First-principles data

At the PBE level, a Fe_As× center in tetragonal AsFe2Li2P [P4mm, tetragonal] (cell size N_atoms = 24) shows a N(E) within ~0.4 eV of E_F of 0.620 states/eV per atom, a spin polarisation in the vicinity of the Fermi level of -13.35 %, a net spin magnetisation per cell of 6.537 Bohr magnetons and a largest on-site spin moment of 2.552 Bohr magnetons.
According to PBEsol, Te substituting for S (next to 3 Cd and 1 Hg) in HgCdS2 [P63mc] (1 in 16) has a substitutional energy of 0.65 eV.
At the LDA level, a sheet of GeBi2Te4 [R3m] (2 layers) (remark: doubtful) shows an E_vac − E_F of 4.43 eV.
At the WC level, a cubic Li2PbSn(110) slab [Fm-3m, cubic] (9.9-Å-thick slab) shows an E_vac − E_F of 3.48 eV.